DFT results

TlSr2RuO6 (P21/c) was studied in r2SCAN, where its V/N equals 13.6 Å³/atom. Within HSE06, as a correction to r2SCAN+U+rVV10, the (110) surface of NiVTcO7 (P213) is found to have an E_vac − E_VBM (HSE06) of 8.36 eV and a depth of the HSE06 conduction band edge below the vacuum level at the most stable surface of 5.56 eV. Within PBEsol, Ga2Ge2O7 (#227) is found to have a calculated density of 6.21 g/cm3 and an E_compound − E_competing phases of 210 meV atom⁻¹. Sr6Ge5N2 (Pmmn) was studied in r2SCAN, where its V/N equals 25.4 Å³/atom. AlBeZnLiS4 (#7) was studied in r2SCAN, where its STH binding energy equals 0.12 eV and its STH level depth equals 0.93 eV. Within r2SCAN0, Er8BeAl7O24 (P1) (remark: 4f moments left out; the magnetic order is undecided) is found to have a net spin moment of 0.00 μ_B/atom. Within a learned potential, on slabs that it relaxed and DFT didn't, Li2MgTi3O8 (P4332) is found to have an area-weighted surface energy of the Wulff shape (MLIP-relaxed slabs, no DFT relaxation) of 1.23 J m-2, an area fraction of the dominant facet family in the Wulff shape (MLIP-relaxed slabs, no DFT relaxation) of 61 %, an equilibrium crystal shape (ECS) flatness (slabs relaxed by ML potential, not DFT) of 1, an elongation of the equilibrium crystal shape from slabs relaxed with a machine-learned potential rather than DFT of 1 and a Wulff shape sphericity (MLIP-relaxed slabs, no DFT relaxation) of 0.95. Within r2SCAN, Pt2UBa (#59) is found to have a ΔH_f of -0.83 eV per atom. Within r2SCAN, SnB4O7 (P-1) is found to have a bulk elastic modulus of 29 GPa. Within r2SCAN+U+rVV10, a Cu2Y2O5(110) slab (#33) is found to have a surface energy σ of 1.37 J m-2. Nb3WOs (R-3m) was studied in r2SCAN, where its calculated electronic band gap equals 0.00 eV. Within r2SCAN, Pt3Ti2Lu3 (#193) (species: H2 O2) is found to have an energy released on H2 uptake of 1.84 eV per molecule, a first-step H2 uptake by mass of 0.11 %, an energy released on O2 uptake of 12.28 eV per molecule and a first-step O2 uptake by mass of 1.3 %. Within r2SCAN, a ZrCaN2(10-14) slab (#166) is found to have a surface energy σ of 1.06 J m-2. Within r2SCAN, InHf2GeTe2 (P63/mmc) is found to have a V/N of 25.8 Å³/atom. a MnGeN2(110) slab (#33) was studied in r2SCAN, where its surface energy σ equals 1.67 J m-2. Within HSE06, Al10Zn3Ca3Te20 (#1) is found to have a calculated electronic band gap of 2.06 eV.